First-principles data

Within r2SCAN, MgBeSiS4 (space group I-4) is found to have an average volume per atom of 20.0 A^3/atom. ordered Cs2Si2Te1.5Se3.5(130) (space group #9) was studied in r2SCAN+rVV10, where its specific surface energy equals 0.22 J m⁻². Ca9In3O2(10-12) (space group #164) was studied in r2SCAN, where its specific surface energy equals 0.76 J m⁻². Within r2SCAN, Ba3Ga2Ge4 (space group #189) is found to have a crystallographic density Dx of 5.60 g/cm^3, a decomposition energy ΔEd (compound minus competing phases) of 10 meV per atom, an E_coh per atom of 3.67 eV/atom and a D(EF) of 0.30 per eV per atom. ReAlSi (space group #129) was studied in HSE06, where its calculated minimum direct energy gap equals 1.67 eV, its crystallographic density Dx equals 9.95 g/cm^3 and its decomposition energy ΔEd (compound minus competing phases) equals -131 meV per atom. Within r2SCAN, CsTe2O6 (space group #166) (remark: without LO-TO splitting) is found to have a highest optical phonon frequency at Γ of 744 cm^-1. TlGe2Te3(121) (space group #44) was studied in r2SCAN (remark: perhaps lowered by a distortion), where its specific surface energy equals 0.17 J m⁻². MgSb2S4(102) (space group #62) was studied in r2SCAN+rVV10, where its specific surface energy equals 0.41 J m⁻². Within HSE06, bismuth scandium oxide (space group #161) is found to have a net magnetic moment μ of 0.00 μB per atom. Na3In2Hf4N8F(01-13) (space group #156) was studied in r2SCAN (remark: may be polar), where its specific surface energy equals 1.78 J m⁻². Ni4Ga3Ge (space group Im-3m) was studied in r2SCAN, where its bulk modulus K equals 166 GPa. Nb2V4O9 (space group #165) was studied in HSE06, on the structure from r2SCAN+U, of the electrons alone, at long wavelengths, where its HSE06 refractive index equals 3.163 and its birefringence Δn calculated with HSE06 equals 0.603. DyAlB4 (space group #65) was studied in r2SCAN (remark: 4f moments left out), where its net magnetic moment μ equals 0.00 μB per atom. KLaAl4Si4 (space group P-3m1) was studied in r2SCAN, where its crystallographic density Dx equals 2.87 g/cm^3, its decomposition energy ΔEd (compound minus competing phases) equals 2 meV per atom, its E_coh per atom equals 4.07 eV/atom and its D(EF) equals 0.19 per eV per atom. Within r2SCAN, of the electrons alone, at long wavelengths, rubidium tantalate (space group #227) is found to have a Δn of 0.000 and a refr. index of 2.045. Within PBEsol, lithium auride (space group #123) is found to have a net magnetic moment μ of 0.00 μB per atom. Na2Cr3Hf4Si3O24 (space group #1) was studied in r2SCAN, where its crystallographic density Dx equals 4.12 g/cm^3, its decomposition energy ΔEd (compound minus competing phases) equals 63 meV per atom and its E_coh per atom equals 6.10 eV/atom. Within r2SCAN, TlInF6 (space group #1) is found to have a calculated band gap of 2.77 eV. Within r2SCAN, Hf2BN (space group #63) is found to have a √⟨v_F²⟩ of 6.15 10⁵ m/s, an unscreened plasma frequency along a of 4.23 eV, an ωp (E ∥ b) of 3.78 eV and a plasma frequency along the c axis of 4.79 eV. Within r2SCAN+rVV10, c-trizirconium tetranitride is found to have a crystallographic density Dx of 7.09 g/cm^3, a decomposition energy ΔEd (compound minus competing phases) of 42 meV per atom and an E_coh per atom of 7.12 eV/atom. As measured, it has a density of 7.15 g/cm³ (cubic (c-Zr3N4)). ZrSn2Se4 (space group #55) was studied in r2SCAN+rVV10, where its bulk modulus K equals 21 GPa. cubic dicalcium silicide was studied in HSE06, where its calculated band gap equals 1.02 eV. Experiment gives Ca2Si (Pnma) a band gap of 0.9 eV (298 K, from conductivity slope or optical absorption edge, not stated which). Within r2SCAN+rVV10, ordered TlGa0.5Al0.5Te2 (space group #121) is found to have a net magnetic moment μ of 0.00 μB per atom. Within PBEsol, lutetium nickel borocarbide (space group #139) is found to have a logarithmically averaged phonon energy ħω_log of 23.7 meV, a London magnetic penetration depth of the defect-free crystal of 57 nm, a superconducting coherence length in the clean limit of 28 nm, a superconducting gap variation over the Fermi surface of 97 % and a λ⟨ω²⟩ of 1225 meV².